{"formula": "hydroxylated monoclinic ZrO2(001), with 7.5 bridging OH per nm²", "case": "reaction O-Zr(C5H5)(NMe2)2* + H2O → O-Zr(C5H5)(NMe2)(OH)* + HNMe2 (co-reactant's ligand exchange; following O-H* + ZrCp(NMe2)3 → O-Zr(C5H5)(NMe2)2* + HNMe2; the grafted Zr is bonded to two O and one OH of the surface), 1.07 nm² cell", "xc": "r2SCAN+rVV10", "remark": "this method missed its lab check on barriers; a higher saddle may lie on the way; the barrier may be largely the molecule's release from another site; the path ends above the lowest product, and the step's own rise may be far lower", "overall Ea (max. rise from any state to a later state, incl. desorption) [eV]": 0.86}
{"formula": "fluorinated β-Ga2O3(010), with 11.6 F per nm²", "case": "ligand transfer F* + CH3COCl → Cl* + CH3COF, which hands Cl to a top Ga atom (originally bonded to 3 F and 2 O), 1.37 nm² cell", "xc": "ωB97M-V//r2SCAN+rVV10", "remark": "r2SCAN+rVV10 missed its lab check on barriers; a lower path may exist; a more strongly bound state lies off this path; the barrier may be largely the molecule's release from another site; the ligand ends on another atom; the saddle covers only part of the step; the surface is metastable, as it has a lower form", "overall activation barrier including product desorption (maximum energy increase from any state to a subsequent one) [eV]": 0.60}
{"formula": "chlorinated α-Al2O3(0001), with 5.1 terminal Cl and 5.1 bridging OH per nm²", "case": "reaction O-H* + Hf(NEtMe)4 → O-Hf(NEtMe)3* + HNEtMe (first ligand exchange), 1.37 nm² cell", "xc": "RPBE//r2SCAN+rVV10", "remark": "r2SCAN+rVV10 missed its lab check on barriers; other bonds change too; the path ends above the lowest product, and the step's own rise may be far lower", "effective energy barrier including the desorption step (largest climb from any state to any later state) [eV]": 3.43}
{"formula": "outward diffusion of H at the TiN(100) surface", "case": "the most weakly bound atom of an adsorbed layer of 9.8 H atoms/nm² (7 per cell), with the others left on the surface, from its most stable site 2.15 to 4.3 Å deep to that up to 2.15 Å deep", "xc": "BEEF-vdW on rescaled rev-vdW-DF2 geometries", "remark": "not checked against measurements", "Ea (overall, without ZPE) [eV]": 0.43}
{"formula": "amorphous HfO2 with 6.7 OH per nm²", "case": "reaction O-H* + ZrCp(NMe2)3 → O-Zr(C5H5)(NMe2)2* + HNMe2 (first ligand exchange), 1.19 nm² cell", "xc": "HSE06-D3(BJ)//r2SCAN+rVV10", "remark": "r2SCAN+rVV10 missed its lab check on barriers; a barrierless path may exist; one patch of a glass that a learned potential made; other bonds change too; the path ends above the lowest product, and the step's own rise may be far lower", "effective energy barrier including the desorption step (largest climb from any state to any later state) [eV]": 0.45}
{"formula": "outward migration of fluorine at the Co/Si-terminated (100) surface of CoSi", "case": "the most weakly bound atom of an adsorbed layer of 5.1 F atoms/nm² (4 per cell), with the others left on the surface, from its most stable site up to 2.15 Å deep to that on the surface", "xc": "r2SCAN+rVV10 on rescaled rev-vdW-DF2 geometries", "remark": "not checked against measurements; the slab may have a lower magnetic state; the saddle leads to a state with another adatom moved", "Ea (overall, without ZPE) [eV]": 0.08}
{"formula": "LiF(100)", "case": "ligand transfer F* + Htfac → tfac* + HF (tfac = trifluoroacetylacetonate), which hands tfac to a top Li atom (originally bonded to 5 F), 1.18 nm² cell", "xc": "r2SCAN+rVV10", "remark": "this method missed its lab check on barriers; a higher saddle may lie on the way; a lower path may exist; includes a rearrangement after desorption; the barrier may be largely the molecule's release from another site; the saddle may be that of another motion", "overall activation barrier including product desorption (maximum energy increase from any state to a subsequent one) [eV]": 1.96}
{"formula": "β-Si3N4(0001) surface with 6.0 NH2 groups and 6.0 NH groups per nm²", "case": "etch step (*N)SnF3 + HF(g) + H2O(g) → *NH + H2O(g) + SnF4(g) (HF breaking the last Sn-N back bond, with H2O as the proton's relay; once the site has reacted with 2 HF; Sn in place of the reacting Si atom; the site also has a dative bond to *NH; the site also has a dative bond to *NH2), 1.50 nm² cell", "xc": "RPBE//r2SCAN+rVV10", "remark": "r2SCAN+rVV10 missed its lab check on barriers; a higher saddle may lie on the way; the saddle covers only part of the step", "overall Ea (max. rise from any state to a later one, incl. desorption) [eV]": 1.65}
{"formula": "six-coordinate site of α-AlF3(01-12)", "case": "ligand transfer F* + SiHCl(CH3)2 → Cl* + SiHF(CH3)2, which hands Cl to a top Al atom (originally bonded to 6 F), 1.92 nm² cell", "xc": "RPBE//r2SCAN+rVV10", "remark": "r2SCAN+rVV10 missed its lab check on barriers; a lower path may exist; a more strongly bound state lies off this path; the barrier may be largely the molecule's release from another site; the saddle may be that of another motion", "overall activation barrier including product desorption (maximum energy increase from any state to a subsequent one) [eV]": 0.87}
{"formula": "diffusion of N toward the bulk at the stepped Ru(10-15) surface", "case": "the most weakly bound atom of an adsorbed layer of 9.9 N atoms/nm² (10 per cell), with the others left on the surface, from its most stable site on the surface to that up to 2.15 Å deep", "xc": "RPBE on rescaled rev-vdW-DF2 geometries", "remark": "not checked against measurements; metastable, as a structure with two adatoms bonded lies lower; the saddle leads to a state with another adatom moved", "Ea (overall, without ZPE) [eV]": 1.56}
{"formula": "5-fold site on the ScF3(100) surface", "case": "ligand transfer F* + HBr → Br* + HF, which hands Br to a top Sc atom (originally bonded to 5 F), 1.62 nm² cell", "xc": "r2SCAN+rVV10", "remark": "this method missed its lab check on barriers; a higher saddle may lie on the way; a lower path may exist; a more strongly bound state lies off this path; the saddle covers only a later part of the step; the saddle may be that of another motion", "overall activation barrier including product desorption (maximum energy increase from any state to a subsequent one) [eV]": 0.97}
{"formula": "β-ZrF4(-111)", "case": "ligand transfer F* + Ga(CH3)3 → CH3* + GaF(CH3)2, which hands CH3 to a top Zr atom (originally bonded to 6 F), 1.80 nm² cell", "xc": "HSE06-D3(BJ)//r2SCAN+rVV10", "remark": "r2SCAN+rVV10 missed its lab check on barriers; a higher saddle may lie on the way; a lower path may exist; a more strongly bound state lies off this path", "overall activation barrier including product desorption (maximum energy increase from any state to a subsequent one) [eV]": 1.75}